{"formula": "(101) surface of α-cristobalite SiO2 with a single-silanol density of 4.9 nm⁻²", "case": "O atom (in a molecule with no bond to the surface; bonded to H and C; accepting 2 H bonds from O, donating an H bond to O) of intact adsorbed EtOH, adsorbate coverage of 0.61 per nm²", "xc": "HSE06 ΔSCF on r2SCAN+rVV10 geometries", "remark": "its lab check passed, but had no case like this", "O 1s binding energy (referenced to the vacuum level of the adsorbate-free surface, calibrated to one measured line) [eV]": 538.92, "O 1s relative binding energy (substrate line set to zero) [eV]": 0.97}
{"formula": "fluorinated wurtzite ZnO(10-10), with 11.9 F per nm²", "case": "reaction Zn(CF3COO)* + F* → Zn vacancy + ZnF(CF3COO)(g) at a top Zn atom (originally bonded to 4 F and 1 O), 1.34 nm² cell", "xc": "HSE06-D3(BJ)//r2SCAN+rVV10", "remark": "not checked against measurements; the surface is metastable, as it has a lower form", "etch product desorption energy [eV]": 2.70}
{"formula": "clean (0001) surface of ruthenium", "case": "reaction C6H17N2Si* + H2O → SiMe2(NMe2)2 + OH* at a full inhibitor layer of bis(dimethylamino)dimethylsilane (bound by SiMe2(NMe2)2 → SiC6H17N2* + ½ H2; 1.9 per nm²), 1.57 nm² supercell", "xc": "optB88-vdW//r2SCAN+rVV10", "remark": "r2SCAN+rVV10 missed its lab check on layers' densities and losses; the reference surface relaxed to a lower form", "barrier height measured from the adsorbed state [eV]": 0.87, "energy of the transition state with respect to the separated reactants [eV]": 0.49, "ΔE, separated reactants → adsorbed products [eV]": -0.25, "reaction energy between isolated reactants and isolated products [eV]": 0.63, "byproduct desorption energy, E_des [eV]": 0.88}
{"formula": "an O vacancy holding one H in amorphous InGaZnO4 (cooled at 3 K/ps)", "case": "charge -1, with H bonded to Zn at 1.58 Å, Ga at 1.99 Å, and 2.45 Å from the nearest O", "xc": "r²SCAN", "remark": "a learned potential made the glass; this method's wavenumbers just missed their lab check", "highest-frequency H vibrational mode (harmonic) [cm^-1]": 1678, "Bader charge of the hydrogen atom [e]": -0.46}
{"formula": "amorphous oxide with a metal composition of In:Ga:Zn = 2:1:3", "case": "In atom (neighbours O at 2.07, 2.18, 2.19, 2.19, 2.32 and 2.52 Å; nearest metal Zn at 2.98 Å; 4.1 Å from the defect) at an O vacancy (charge +1; the missing O was bonded to 1 Ga and 2 Zn; nearest metals Ga at 1.7 Å, Zn at 2.0 Å, Zn at 2.1 Å, Zn at 3.0 Å and Ga at 3.5 Å)", "xc": "HSE06 on r2SCAN geometries", "remark": "a learned potential made the glass; this form is never the stable one in HSE06", "s contribution to the local spin moment in the PAW sphere [electrons]": 0.002, "spin-up minus spin-down p occupancy of the atom's PAW sphere [electrons]": 0.001, "atomic d spin population ρd within the PAW radius [electrons]": 0.000}
{"formula": "acetic acid adsorbed on fluorinated monoclinic HfO2(-111), with 18.3 F per nm²", "case": "coverage 0.76 per nm², intact", "xc": "ωB97M-V//r2SCAN+rVV10", "remark": "not checked against measurements; the surface is metastable, as it has a lower form; a bond of the surface opens", "adsorption energy, negative when adsorption is favourable [eV]": -1.51}
{"formula": "the aqueous cleavage of the Si-N bond of Si(NHSiH3)(NH2)2-NH2 (a cluster model of silicon nitride) by HF with H3O⁺", "case": "3 further explicit waters, etchant at 1 mol/L, its parts already together, associative path", "xc": "ωB97M-V/SMD//B3LYP-D4", "remark": "this method missed its lab check; in ωB97M-V/SMD it lies below a neighboring minimum, so is no barrier from that side", "Gibbs energy ΔG at 25 °C of transition state 2 (2 hydrogen transfers) referenced to infinitely separated reactants [kJ mol⁻¹]": -57.8}
{"formula": "Co impurity at the fcc-Cu Σ13(320)[001] STGB", "case": "one solute per 0.69 nm² of boundary area", "xc": "RPBE", "remark": "the same calculation in r2SCAN missed its lab check", "minimum segregation energy over all sites, relative to a substitutional site in bulk Cu (negative if bound) [eV]": 0.12}
{"formula": "Si2 adsorbed on the Rh(111) surface", "xc": "RPBE//rev-vdW-DF2", "remark": "the same calculation in rev-vdW-DF2 missed its lab check; an adsorbate's atoms are at most weakly bonded to each other; some starts fell apart, so it may be short-lived", "energy of formation from SiH4(g) and H2(g) [eV]": -2.07}
{"formula": "CuI adsorbed on Al-terminated θ-CuAl2(001) precovered with 10.9 Al per nm²", "case": "1.46 nm² cell", "xc": "rev-vdW-DF2", "remark": "this method missed its lab check on clean surfaces; an adsorbed state may be short-lived; it may split as it lands", "surface binding energy of the adsorbate, Eb (negative if bound) [eV]": -3.60, "adsorption energy penalty vs. the clean surface (positive = weaker binding) [eV]": -0.41}
{"formula": "nitrogen interstitial impurity at the (011) twin interface in MnP-type NiSi", "case": "one solute per 0.66 nm² of boundary area", "xc": "RPBE", "remark": "not checked against measurements", "free-surface minus interface segregation energy per solute atom (Rice-Wang, negative = embrittling), with the solute at its as-cleaved surface site [eV]": -1.65}
{"formula": "the reaction SiH2Br2* → SiHBr2* + H* on Si-terminated hexagonal MoSi2(10-11)", "xc": "rev-vdW-DF2", "remark": "the saddle is mainly another motion than the bond's breaking; further bonds break past the saddle", "silicon-hydrogen distance in the activated complex (bond being broken) [Å]": 1.51, "absolute value of the transition-state imaginary frequency, frozen slab [cm^-1]": 17, "q_ads(TS), net Bader charge [e]": -0.04, "zero-point energy contribution to the forward activation barrier [eV]": -0.03}
{"formula": "nickel monoaluminide (NiAl)", "sg": "No. 221", "case": "step along [010] on the Al-ended (100) surface, (301) vicinal, 8.6 Å terraces, step height 1 layer, no reconstruction, 2nd-lowest-energy edge termination (PBEsol, midpoint μ), min. CN = 6 at Al, Al excess 0.5 atoms/period vs bulk + terraces, reported site: Al with CN = 12 (r_cut = 2.98 Å)", "xc": "PBEsol", "atomic shift from the bulk-truncated position perpendicular to the vicinal plane (positive toward the vacuum) [Å]": -0.14, "average bond length change relative to bulk [%]": -1.6}
{"formula": "wurtzite GaN co-doped with Mg (12.5% of cation sites) and Hf (12.5% of cation sites)", "case": "fully relaxed, single Ga36Mg6Hf6N48 SQS", "xc": "r²SCAN", "remark": "not checked against measurements", "thickness coupling coefficient kt² [%]": 6.3}
{"formula": "ordered Hf0.5Zr0.5O2", "sg": "No. 7", "case": "Hf-site Al paired with a missing O atom, polar orthorhombic phase, Hf and Zr in alternate (001) planes, charge +1, on the O site with 2 Hf at 2.04 to 2.13 Å and 1 Zr at 2.17 Å, atom: Zr with 6 O at 2.01 to 2.18 Å, 2.4 Å from the defect", "xc": "r2SCAN ΔSCF", "remark": "such values missed their lab check, which had only other elements", "Zr 3d core-level shift relative to the perfect crystal [eV]": 0.19, "initial-state Zr 3d binding-energy shift with respect to the pristine crystal [eV]": 0.18, "screening contribution to the Zr 3d binding-energy shift with respect to the pristine crystal [eV]": 0.01}
{"formula": "Pt(111) slab, initially bare, with O surface coverage of 15.0 atoms per square nanometre", "case": "reaction O(g) → O(surface), 0.80 nm² surface cell", "xc": "rev-vdW-DF2//r2SCAN+rVV10", "remark": "r2SCAN+rVV10 missed its lab check; a rebuilt layer, which a real surface needn't reach; r2SCAN+rVV10's magnetism here may be an artefact", "mean reaction energy between zero coverage and this coverage [eV]": -3.93}
{"formula": "substitutional Si on the Mo site in freestanding 2H-MoS2 monolayer", "xc": "dielectric-dependent range-separated hybrid r2SCAN", "remark": "such values missed their lab check", "E(1+/0) - E_VBM [eV]": 0.38, "E_CBM - E(1+/0) [eV]": 2.37, "ε(+1/0) vs. vacuum [eV]": -6.28, "E(0/1-) - E_VBM [eV]": 1.57, "E_CBM - E(0/1-) [eV]": 1.19, "ε(0/-1) vs. vacuum [eV]": -5.09}
{"formula": "silicon carbide (SiC)", "sg": "No. 186", "case": "Cu on Si's site at the C core of the basal 30° Shockley partial, 4H polytype, Burgers vector 1/3⟨1-100⟩, line along ⟨11-20⟩, glide plane (0001), core structure: glide set, with its core atoms paired along the line, one defect per 12.3 Å of line", "xc": "r²SCAN", "remark": "this method missed its lab check in Si", "dislocation binding energy of the defect with charge -1, positive if attractive [eV]": 1.79, "dislocation binding energy of the defect with charge 0, positive if attractive [eV]": 1.67}
{"formula": "anatase TiO2 with 2 Sc for Ti and 1 O vacancy in 16 formula units", "case": "lowest arrangement found, stress-free", "xc": "HSE06 on r2SCAN+rVV10 geometries", "remark": "the same calculation in r2SCAN+rVV10 missed its lab check; the rutile cell can't hold a distortion that may lower it; these methods wrongly put other TiO2 phases below rutile", "ΔE_tot w.r.t. the rutile-type phase [meV per formula unit]": -72.7}
{"formula": "(111) facet of SrF2", "case": "reaction Sr* + 2 F* → Sr vacancy + SrF2(g) at a top Sr atom (originally bonded to 7 F), 1.29 nm² surface cell", "xc": "HSE06-D3(BJ)//r2SCAN+rVV10", "remark": "not checked against measurements", "etch product desorption energy [eV]": 6.65}
{"formula": "CoAl(110) slab with one Cu atom substituted at the Co site 4.1 Å below its Al/Co-terminated surface", "xc": "r2SCAN+rVV10 on rescaled rev-vdW-DF2 geometries", "remark": "the same calculation in rev-vdW-DF2 missed its lab check on pure metals; the slab may have a lower magnetic state", "energy to replace one cobalt atom with copper, using solid copper and ferromagnetic solid cobalt as reservoirs [eV]": 0.96}
{"formula": "amorphous In-Ga-Zn oxide (In:Ga:Zn = 2:2:1)", "case": "Ga atom (bonded to 6 O at 1.88 to 2.16 Å), defect-free, quenched sample 5", "xc": "LAK on r2SCAN geometries", "remark": "such values missed their lab check; a learned potential made the glass", "⁷¹Ga NMR quadrupolar coupling parameter C_Q [MHz]": -25.1}
{"formula": "Ta single atom on pristine 1T-phase ZrS2 monolayer, free-standing", "case": "adsorption site, 48-atom periodic sheet", "xc": "HSE06+rVV10 on r2SCAN+rVV10 geometries", "highest occupied level relative to vacuum on the atom side [eV]": -5.57, "LUMO energy relative to the vacuum level on the atom's side [eV]": -4.88}
{"formula": "the reaction Al(CH3)3F* + RuF4* → Al(CH3)2F* + Ru(CH3)F4* on Al-terminated RuAl(100)", "xc": "r2SCAN+rVV10//rev-vdW-DF2", "remark": "the same calculation in rev-vdW-DF2 missed its lab check; the barrier may be too low, as DFT didn't follow the whole path; only an estimate, as no saddle converged", "Ea relative to separately adsorbed reactants [eV]": 1.15}